KSmSe2 (space group R-3m), +2% uniaxial strain along [11-20] by r²SCAN → net magnetization 1.25 μ_B/atom
CuGe2O5 (space group P-1), on the lattice of CdGe2O5 by AK13 → net magnetization 0.12 μ_B/atom
CoAlNO (space group Pmc21) by LDA (remark: not the ground state) → net magnetization 0.75 μ_B/atom
ScTi2CrO6 (space group R3) by MS0 (remark: doubtful) → net magnetization 0.30 μ_B/atom
Lu4Sc2RhO12 (space group P1) by r²SCAN → net magnetization 0.16 μ_B/atom
ordered Fe5Sn0.5Ge0.5 (space group C2/m) by r²SCAN → net magnetization 2.16 μ_B/atom
chromia (space group Immm), spins parallel by PBEsol → net magnetization 1.19 μ_B/atom
IrAl2BiO8 (space group Cmmm) by HSE06 → net magnetization 0.17 μ_B/atom
SmScSi (space group I4/mmm), on the lattice of LuScSi by PBEsol+SOC → net magnetization 2.01 μ_B/atom
FePdB2 (space group Imma), spins alternating (100) planes by r²SCAN → net magnetization 0.00 μ_B/atom
TiIn2AlO6 (space group R3), +2% biaxial strain in the (0001) plane, other dimensions held by PBEsol → net magnetization 0.07 μ_B/atom
Co9ZnGa2 (space group P4/mmm), -4.5% biaxial strain in the (001) plane, other dimensions held by r²SCAN → net magnetization 1.12 μ_B/atom
Ni4ZnO8 (space group R-3m) by HSE06 → net magnetization 0.15 μ_B/atom
TiNiAl (space group P6_3/mmc), on the lattice of TiPdAl by LDA → net magnetization 0.00 μ_B/atom
Mg2MnCl6 (space group C2/m), spins alternating (110) planes by LDA → net magnetization 0.00 μ_B/atom
Cr3AgSe8 (space group C2/m), spins alternating (010) planes by r2SCAN-L → net magnetization 0.00 μ_B/atom
CsRbIrCl4Br2 (space group I-4m2), +3.6% biaxial strain in the (001) plane by AM05 → net magnetization 0.11 μ_B/atom
Co2MnGa (space group P4/mmm), P4/mmm order with 33% unlike pairs by PBEsol → net magnetization 1.06 μ_B/atom; vs experimental value: Co2MnGa (cubic Heusler, Fm-3m): saturation moment per atom = 1.01 μB
Sc3Mn2PtGe3 (space group Amm2), spins ferromagnetic by r²SCAN → net magnetization 0.84 μ_B/atom
Gd3SbO7 (space group Cmcm) by PBEsol → net magnetization 1.91 μ_B/atom
Co2Ni3Pt3Al4 (space group Pm), at 10 GPa by v2-sregTM → net magnetization 0.25 μ_B/atom
ScCr5 (space group C2/m), on the lattice of ScMo5 by r²SCAN (remark: doubtful) → net magnetization 0.62 μ_B/atom
Ni3Se (space group Cmcm), on the lattice of Pd3Se by AM05 → net magnetization 0.00 μ_B/atom
Mg5Co6Al (space group Immm) by HSE06 (remark: doubtful: the cell isn't fully relaxed) → net magnetization 0.93 μ_B/atom